Task: estimate the DFT (r2SCAN) result for Cu (fcc) sigma-3 (112)[1-10] symmetric tilt grain boundary containing Cl (X_Cu substitutional at the GB, distance to GB plane 0.2 Å, one X atom per 0.63 nm²) (remark: this method missed its lab check).
Answer: segregation energy relative to a substitutional site in bulk Cu (negative = favorable segregation) -0.67 eV